Simulation summary

r2SCAN predicts that substitutional As on the Si site (As_Si) in NiRh4Si2 (R-3m) (1 in every 8 substituted) (remark: doubtful: it includes the strain energy of another functional's geometry) has a substitution energy E_sub of 0.85 eV.
HSE06 gives substitutional Ag on the Zn site (Ag_Zn) in copper zinc tin sulphide (I-42m) (1 in every 4 substituted) (remark: doubtful: it includes the strain energy of another functional's geometry) a substitution energy E_sub of 2.19 eV.
SevenNet-l3i5 (machine-learned potential) predicts that substitutional Co on the Cu site (Co_Cu) (site 1 of 3) in Cu9HfMg2 (R-3m) (1 in every 36 substituted) has a substitution energy E_sub of 0.40 eV.
PBEsol predicts that P substituting for Te (site 1 of 2) in Ag2Ga2STe3 (C2) (1 in 12) has a substitution energy E_sub of 0.85 eV.
HSE06 gives substitutional P on the As site (P_As) in ordered CoAs0.25Sb0.75 (Pmm2) (1 in every 4 substituted) (remark: doubtful: it includes the strain energy of another functional's geometry) a substitution energy E_sub of -0.13 eV.
SevenNet-0 (machine-learned potential) gives C substituting for B in Cr2NiB2 (P4/mbm) (1 in 16) a substitution energy E_sub of 1.31 eV.
r²SCAN+rVV10 predicts that substitutional Ni on the Cu site (Ni_Cu) in Cu4YMg (F-43m) (1 in every 16 substituted) (remark: doubtful) has a substitution energy E_sub of -0.05 eV.
LDA predicts that substitutional Si on the Ga site (Si_Ga) (next to 6 Mg and 3 Sc) in GaScMg (P31m) (1 in every 9 substituted) (remark: doubtful: it includes the strain energy of another functional's geometry) has a substitution energy E_sub of 0.27 eV.
PBEsol gives substitutional B on the C site (B_C) (site 2 of 6) in ZrHf2Al4C6 (R3m) (1 in every 24 substituted) a substitution energy E_sub of 2.01 eV.
LDA gives substitutional I on the Se site (I_Se) (site 1 of 2) in Zn3Hg2S3Se2 (R3m) (1 in every 8 substituted) (remark: doubtful: it includes the strain energy of another functional's geometry) a substitution energy E_sub of 0.62 eV.
MACE-MPA-0 (machine-learned potential) gives substitutional Ni on the Pt site (Ni_Pt) (site 2 of 3) in Pt5Fe (C2/m) (1 in every 40 substituted) a substitution energy E_sub of 0.04 eV.
r²SCAN+D3(BJ)-ATM gives substitutional O on the N site (O_N) (site 2 of 3) in In6N3PAs2 (Cm) (1 in every 9 substituted) (remark: doubtful: it includes the strain energy of another functional's geometry) a substitution energy E_sub of -2.46 eV.
MACE-MPA-0 (machine-learned potential) predicts that substitutional In on the Ni site (In_Ni) in β-nickel monoaluminide (1 in every 16 substituted) has a substitution energy E_sub of 3.35 eV.
PBEsol predicts that Ca substituting for W in 2H-WTe2 (P63/mmc) (1 in 8) (remark: doubtful: it includes the strain energy of another functional's geometry) has a substitution energy E_sub of -0.12 eV.
optB88-vdW gives substitutional Au on the Pt site (Au_Pt) in Al2PtRu (P4/mmm) (1 in every 8 substituted) (remark: doubtful: it includes the strain energy of another functional's geometry) a substitution energy E_sub of 1.64 eV.
r2SCAN predicts that substitutional H on the O site (H_O) in zirconium(IV) silicate (I41/amd) (1 in every 24 substituted) has a substitution energy E_sub of 6.75 eV.
PET-MAD-S 1.6 (machine-learned potential) gives substitutional Bi on the Ge site (Bi_Ge) (site 2 of 3) in Ge3Sb2SeTe5 (P1) (1 in every 9 substituted) (remark: doubtful: it includes the strain energy of another functional's geometry) a substitution energy E_sub of -0.42 eV.
r2SCAN gives substitutional Cu on the Au site (Cu_Au) in Ag2Au3Sr (P6/mmm) (1 in every 18 substituted) a substitution energy E_sub of 0.44 eV.
WC gives substitutional Pb on the In site (Pb_In) in Al2InAs3 (Cc) (1 in every 8 substituted) (remark: doubtful: it includes the strain energy of another functional's geometry) a substitution energy E_sub of 1.27 eV.
r2SCAN predicts that substitutional Al on the Ge site (Al_Ge) in NiCoGe4 (Fmmm) (1 in every 16 substituted) has a substitution energy E_sub of -0.82 eV.
r2SCAN gives substitutional Sb on the Co site (Sb_Co) in IrCoF6 (R-3) (1 in every 4 substituted) (remark: doubtful) a substitution energy E_sub of 0.18 eV.
r²SCAN-L gives substitutional As on the Si site (As_Si) in Al3FeLa3Si2 (P31m) (1 in every 6 substituted) (remark: doubtful: it includes the strain energy of another functional's geometry) a substitution energy E_sub of -1.35 eV.
BEEF-vdW gives substitutional Pb on the Ru site (Pb_Ru) in Ru2ZrBa3O9 (P63/mmc) (1 in every 4 substituted) (remark: doubtful: it includes the strain energy of another functional's geometry) a substitution energy E_sub of 1.49 eV.
PBEsol gives substitutional Se on the Ge site (Se_Ge) in chalcopyrite zinc germanium diarsenide (I-42d) (1 in every 8 substituted) a substitution energy E_sub of 1.65 eV.
r2SCAN gives substitutional F on the O site (F_O) (14-fold site) in GaBa3O5 (I4/mcm) (1 in every 20 substituted) a substitution energy E_sub of -4.18 eV.
PBEsol predicts that substitutional In on the Zn site (In_Zn) (8-fold site) in Zn9Cu2Ca (P6/mmm) (1 in every 27 substituted) has a substitution energy E_sub of -0.13 eV.
PBEsol gives Hf substituting for V in a sheet of V2CdBr6 (1 in 10) a substitution energy E_sub of -0.40 eV.
r²SCAN+D3(BJ) predicts that Mo substituting for W (next to 5 S and 1 Te) in W3S4Te2 (Cm) (1 in 9) has a substitution energy E_sub of -0.34 eV.
HSE06 predicts that substitutional Hg on the Ag site (Hg_Ag) in trigonal silver fulminate (AgNCO) (R-3) (1 in every 6 substituted) has a substitution energy E_sub of 1.60 eV.
HSE06 gives S substituting for N (next to 3 Nb and 3 Ti) in ZrTiNb2N4 (P3m1) (1 in 16) a substitution energy E_sub of 2.41 eV.
r2SCAN gives Au substituting for Zn (site 2 of 2) in MgSnZn2O4 (Cm) (1 in 8) (remark: doubtful: it includes the strain energy of another functional's geometry) a substitution energy E_sub of 2.32 eV.
r2SCAN gives substitutional Ga on the B site (Ga_B) in orthorhombic ruthenium diboride (1 in every 16 substituted) a substitution energy E_sub of 2.21 eV.